Calculated properties

WC predicts that ZrTa2MoSi8 (C222, #21) (remark: doubtful: it includes the strain energy of another functional's geometry) has a formation energy of -0.52 eV/atom.
DFT (PBE) gives ordered Cd0.2Mg0.8S0.2Te0.8 (Imm2, #44) a formation energy of -0.85 eV/atom.
PET-OMAD-S (machine-learned potential) predicts that Ag4BN2Cl (P4/mmm, #123) has a formation energy of 0.19 eV/atom.
DFT (PBE) gives GaAlO3 (R3, #146) (remark: doubtful: it includes the strain energy of another functional's geometry) a formation energy of -2.33 eV/atom.
DFT (PBEsol) predicts that ordered Ta0.5Nb0.5Al3 (C2/m, #12) has a formation energy of -0.38 eV/atom.
PET-MAD-S 1.6 (machine-learned potential) predicts that SrHg2 (P6/mmm) has a formation energy of -0.54 eV/atom.
PET-OMat-S (machine-learned potential) gives CdZnSiTe4 (Ama2, #40) a formation energy of -0.28 eV/atom.
MACE-MPA-0 (machine-learned potential) predicts that BeVN2 (P63/mmc, #194) has a formation energy of -0.72 eV/atom.
DFT (PBE) gives MgNiCr4O8 (F-43m, #216) (remark: doubtful: it includes the strain energy of another functional's geometry) a formation energy of -1.90 eV/atom.
PBE+D3(BJ) predicts that Co3Ni2Ge2Si3 (Cmmm, #65) has a formation energy of -0.38 eV/atom.
RPBE gives Sr2ZnBi2 (Ibam, #72) (remark: doubtful: it includes the strain energy of another functional's geometry) a formation energy of -0.67 eV/atom.
DFT (PBE) predicts that TiMoSi2 (Pmm2) (remark: doubtful: it includes the strain energy of another functional's geometry) has a formation energy of -0.38 eV/atom.